When an O atom (neighbours Zn at 1.94 Å (which has 4 O), Ga at 1.98 Å (4 O), In at 2.24 Å (5 O), In at 2.32 Å (6 O); 2.32 Å from the defect) at an O vacancy (charge +2; the missing O was bonded to 2 Ga and 1 Zn; nearest metals Ga at 2.1 Å, Zn at 2.4 Å, Zn at 3.1 Å, Ga at 3.2 Å and Zn at 3.5 Å) in amorphous mixed oxide of indium, gallium and zinc in the atomic proportions 1:1:2 is calculated with r²SCAN with a full core hole (remark: such values missed their lab check; a learned potential made the glass), the ΔE_onset (O K-edge XAS, relative to the same atom without the defect) is 0.30 eV and the centre-of-gravity shift of the O K-edge absorption spectrum with respect to the same atom in the defect-free cell is -0.19 eV.
We ran HSE on B(Al)-Vac(Al) in wurtzite aluminium nitride in P63mc, no. 186 (charge 0, spin 3/2, about C1 symmetry, nucleus: N with 3 Al at 1.85 Å, 3.42 Å from the atom with the most spin) and found that its smallest-magnitude principal value of the ¹⁴N hyperfine tensor is 2.51 MHz, its principal component of A(¹⁴N) with the second-largest magnitude is 2.56 MHz, its A(¹⁴N) principal value (largest in magnitude) is 24.4 MHz and its core contribution to A_iso(¹⁴N) is -7.47 MHz.
When YCoIn5 in P4/mmm, no. 123 (cell and coordinates from the r²SCAN meta-GGA) is calculated with HSE06 + Boltzmann transport with a constant mean free path (remark: the same calculation in r2SCAN missed its lab check), the effective carrier density derived from the magnitude of the averaged Hall coefficient at 295 K is 12.0 ×10²² cm⁻³ and the 295 K Hall mobility per nm of MFP is 0.276 cm²/Vs.
We ran r²SCAN with HSE06 band edges on the C(Se) defect in sphalerite zinc monoselenide and found that its zero-phonon energy for hole capture at a centre of charge -2 is 1.29 eV, its Franck-Condon shift dFC for capture of a hole by a center of charge -2 is 0.28 eV, its ⟨ħω⟩ (h⁺ capture, initial q = -2) is 29 meV, its lower bound to the Huang-Rhys S factor for hole capture at a centre in charge state -2 is 9.6, its classical hole capture barrier (q = -2) is 0.94 eV and its FWHM at 300 K of the luminescence from hole capture by a centre of charge -2 is 0.30 eV.